1. Li₆S₂Se (I4/mmm, no. 139), (101) slab, 11.9 Å slab: DFT-r2SCAN calculated smallest direct gap 4.058 eV
2. Ti4AlCNO (Imm2): MACE-MPA-0 (machine-learned potential) volume 11.6 Å³ per atom
3. AlSr₃O₄H (I4/mcm, no. 140), fluorine substituting for oxygen, 1 out of 16: DFT-HSE06 calculated widest gap near the Fermi level 5.684 eV, calculated gap between filled and empty levels 0.000 eV
4. D022 Al₃Nb, cadmium substituting for niobium, x_Cd = 11.1%: DFT-r2SCAN lattice constant a 3.871 Å, lattice constant c 8.533 Å, mean distance from the doped site to its 12 nearest neighbours 2.881 Å, change in volume per atom 1.414 %
5. CaTiN2 (Pmmn), Si substituting for N (6-fold site), 1 in 16: DFT-PBEsol (remark: doubtful) substitution energy 4.54 eV
6. In3Se2S2 (R3m), neutral In interstitial, 28-atom cell: HSE12s density of states within about 0.4 eV of the Fermi level 0.135 states/eV per atom
7. Ba2LaCu5S6 (C2/m), Cl substituting for S (3-fold site), 1 in 12: DFT-r2SCAN substitution energy 0.56 eV
8. AlRuMo (I4mm, no. 107): PET-OMat-S (machine-learned potential) (remark: without LO-TO splitting) highest zone-center phonon frequency 350 cm⁻¹
9. LaCaPTe (R3m, no. 160), (11-20) slab, 15.1 Å slab: DFT-PBEsol calculated band gap 0.62 eV
10. HfTiV8Si6 (C2), neutral Hf-on-V antisite, 32-atom cell: DFT-r2SCAN mean outward shift of the defect site's first shell of neighbours 0.050 Å, largest shift of a host atom 0.169 Å
11. AlGa₂Sc₂N₅ (R3m, no. 160), neutral gallium-on-scandium antisite (site 1 of 2), periodic cell with 40 atoms: DFT-r2SCAN calculated widest gap near the Fermi level 1.867 eV, calculated gap between filled and empty levels 1.867 eV
12. Ti8Al4CN3 (P-3m1): DFT-PBEsol density of states within about 0.4 eV of the Fermi level 0.432 states/eV per atom
13. SnGa₂Co₂ (P-3m1, no. 164), (0001) slab, 4.9 Å slab: DFT-r2SCAN mean distance to the nearest neighbour 2.518 Å, distance between the film's outermost nuclei 3.401 Å, shortest distance between two atoms 2.510 Å
14. Ga₆Au₆Ni₂Co (R3, no. 146): DFT-r2SCAN formation energy -0.10 eV per atom
15. SnYCsCl₆ (P312, no. 149): HSE12s calculated band gap 4.77 eV
16. YCu3Al2 (Cmmm): N12 density of states within about 0.4 eV of the Fermi level 0.401 states/eV per atom
17. NiRuMo (P2₁/m, no. 11), (010) slab, 4.2 Å slab: DFT-r2SCAN work function 4.75 eV
18. PbZnSeTe, sheet: DFT-HSE06 (remark: doubtful) ionization potential 6.15 eV
19. CrTaN (P31m, no. 157), (10-10) slab, 13.1 Å slab: HISS (remark: doubtful: this k-mesh is coarse for a metal) work function 3.73 eV
20. VW3Se8 (Pmm2), neutral W vacancy (site 3 of 3), 24-atom cell: rSCAN (remark: doubtful) net spin moment of the cell 3.559 μB
21. Ga₄Mn (R-3m, no. 166), germanium substituting for manganese, 1 out of 6: DFT-HSE06 density of states within about 0.4 eV of the Fermi level 0.282 states/eV per atom, spin polarisation near the Fermi level 3.09 %, net spin moment of the cell 2.16 μB, largest spin moment on one atom 2.940 μB
22. IrTi₂O₅ (C2/m, no. 12), (001) slab, 9.7 Å slab: vdW-DF2 electron affinity 4.16 eV
23. Pt3Zn2 (R-3m), (10-11) surface, 9.7 Å film: DFT-HSE06 calculated band gap 0.00 eV
24. Bi₂La₄AsTe (P2/m, no. 10): DFT-PBEsol volume 32.8 Å³ per atom